Calculated properties

## 4H-SiC (11-20), clean, S atom (bonded to H and C, and to Si of the surface) of intact adsorbed EtSH, adsorbate coverage of 0.93 per nm²
HSE06 ΔSCF on r2SCAN+rVV10 geometries results
remark: its lab check passed, but had no case like this; at best metastable, as a reacted form is lower
binding energy E_b of the sulfur 2p3/2 level with respect to the vacuum level of the surface without adsorbates (calibrated to one measured line): 169.82 eV

## HfO2(001) (monoclinic, hydroxylated, bridging OH at 7.6 nm⁻²), S atom (bonded to H and C, and to Hf of the surface; accepting an H bond from O) of intact adsorbed EtSH, adsorbate coverage of 0.95 per nm²
r2SCAN ΔSCF on r2SCAN+rVV10 geometries results
remark: its lab check passed, but had no case like this
binding energy E_b of the sulfur 2p3/2 level with respect to the vacuum level of the surface without adsorbates (calibrated to one measured line): 169.00 eV

## OH-terminated anatase TiO2(001) (4.7 terminal OH nm⁻²), S atom (in CH3O3S; bonded to 3 O and C) of reacted MeSO3H (split into CH3O3S (on Ti) and H (on O)), adsorbate coverage of 0.78 per nm²
PBEsol ΔSCF on r2SCAN+rVV10 geometries results
remark: its lab check passed, but had no case like this; the real surface's full reconstruction is left out; other products may be lower
binding energy E_b of the sulfur 2p3/2 level with respect to the vacuum level of the surface without adsorbates (calibrated to one measured line): 173.78 eV

## hydroxylated rutile SnO2(110) (OH_t 4.7 nm⁻², OH_br 4.7 nm⁻²), S atom (in SH; bonded to H, and to Sn of the surface; accepting 2 H bonds from O, donating an H bond to O) of the adsorbed product of the step OH* + H2S → SH* + H2O, adsorbate coverage of 0.78 per nm²
PBEsol ΔSCF on r2SCAN+rVV10 geometries results
remark: its lab check passed, but had no case like this; the product may have lower forms
binding energy E_b of the sulfur 2p3/2 level with respect to the vacuum level of the surface without adsorbates (calibrated to one measured line): 167.32 eV

## hydroxylated bixbyite Y2O3(111), with 3.1 bridging OH per nm², S atom (in CH3O3S; bonded to 3 O and C) of the adsorbed product of the step OH* + MeSO3H → O3SMe* + H2O, coverage 0.52 per nm²
r2SCAN ΔSCF on r2SCAN+rVV10 geometries results
remark: its lab check passed, but had no case like this; the product may have lower forms
binding energy E_b of the sulfur 2p3/2 level with respect to the vacuum level of the surface without adsorbates (calibrated to one measured line): 173.21 eV

## model 3 of the SiO2/Si(001) interface, added S atom (bonded to 1 H at 1.34 Å and 1 Si at 2.15 Å with an angle of 92°; 0.5 Å into the amorphous SiO2 from the interface) at a Si dangling bond (backed by three Si, a centre of the Pb family) with added SH (charge 0; 0.3 Å into the amorphous SiO2 from the interface) in a stack
PBEsol ΔSCF on HSE06 geometries results
remark: atoms' shifts narrowly missed their lab check; one small model of the interface
S 2p3/2 peak position in binding energy (zero at the Si VBM, one-point experimental calibration): 162.28 eV